{"compound": "3C-carborundum", "system": "N incorporated on the C sublattice next to H in an interstitial position, 3C polytype, charge 0, C2v symmetry", "method": "PBEsol at r2SCAN's lattice", "average distance between the defect H atom and 2 neighboring Si atoms [Å]": 1.724, "average distance between the defect N atom and 2 neighboring Si atoms [Å]": 1.859}